[r2SCAN+U] tetragonal Rb2CrF5 (space group P4/mmm, no. 123): magnetic moment = 0.00 μB per atom
[DFT (PBE)] tetragonal CsBi (space group I4_1/a, no. 88): magnetic moment = 0.00 μB per atom
[r2SCAN+rVV10] CuNi4O5 (space group C2/m): magnetic moment = 0.00 μB per atom
[r2SCAN meta-GGA] CuAu7 (space group C2/m): magnetic moment = 0.00 μB per atom
[r2SCANh] rhombohedral LiYS2 (space group R-3m, no. 166): magnetic moment = 0.00 μB per atom
[r2SCAN meta-GGA] Cr2S3 (space group R3): magnetic moment = 0.00 μB per atom
[r2SCAN+rVV10] orthorhombic NiGeS (space group Pca2_1, no. 29): magnetic moment = 0.00 μB per atom
[r2SCAN meta-GGA] YOsGa2 (space group Cmcm): magnetic moment = 0.00 μB per atom
[DFT-LDA] rhombohedral Zn7Ga6 (space group R-3, no. 148): magnetic moment = 0.00 μB per atom
[DFT (PBE)] NaZn4As3 (space group R-3m): magnetic moment = 0.00 μB per atom
[DFT (PBE)] tetragonal RbCuF4 (space group I4/mcm, no. 140): magnetic moment = 0.00 μB per atom
[r2SCAN meta-GGA] stannite Cu2ZnSiS4: magnetic moment = 0.00 μB per atom
[DFT (PBEsol)] orthorhombic TiMo2C2 (space group Pnma, no. 62): magnetic moment = 0.00 μB per atom
[r2SCAN meta-GGA] Pu2C3-type Y2C3: magnetic moment = 0.00 μB per atom
[r2SCAN meta-GGA] Cs2NaYbBr6 double perovskite: magnetic moment = 0.00 μB per atom
[r2SCAN+rVV10] monoclinic Tl2Sn2Se3 (space group C2/c, no. 15): magnetic moment = 0.00 μB per atom
[DFT (PBE)] orthorhombic NbReNi2B2 (space group Pmn2_1, no. 31): magnetic moment = 0.00 μB per atom
[r2SCAN meta-GGA] tetragonal LaNi2P2 (space group P4/nmm, no. 129): magnetic moment = 0.00 μB per atom
[r2SCAN+rVV10] orthorhombic LiAu3S2 (space group Ibam, no. 72): magnetic moment = 0.00 μB per atom
[r2SCAN meta-GGA] NaMgAlF6 (space group Pc): magnetic moment = 0.00 μB per atom
[r2SCAN+rVV10] orthorhombic Ba2InS3Cl (space group Amm2, no. 38): magnetic moment = 0.00 μB per atom
[r2SCAN+D4] TaNbI8 (space group Cc): magnetic moment = 0.00 μB per atom
[r2SCAN+rVV10] tetragonal BaMgSiS4 (space group I-4, no. 82): magnetic moment = 0.00 μB per atom
[r2SCAN+U+rVV10] tetragonal TiMoBr6 (space group P4_2/m, no. 84) (remark: the magnetic order is undecided): magnetic moment = 0.00 μB per atom
[DFT (PBE)] trigonal CsSrVO4 (space group P3, no. 143): magnetic moment = 0.00 μB per atom
[HSE06 hybrid DFT] Sr4CaO5 (space group R-3m): magnetic moment = 0.00 μB per atom
[r2SCAN+rVV10] rhombohedral Ti2AsSe2 (space group R-3m, no. 166): magnetic moment = 0.00 μB per atom
[DFT (PBE)] hexagonal K2SrCd3 (space group P6_3/mmc, no. 194): magnetic moment = 0.00 μB per atom
[DFT (PBE)] Te (space group I41/acd): magnetic moment = 0.00 μB per atom
[DFT (PBE)] orthorhombic ScVIr5B3 (space group Cmmm, no. 65): magnetic moment = 0.00 μB per atom
[r2SCAN+rVV10] cubic Cs2Bi4OF12 (space group F-43m, no. 216): magnetic moment = 0.00 μB per atom
[r2SCAN+rVV10] cubic RbAu (space group Fm-3m, no. 225): magnetic moment = 0.00 μB per atom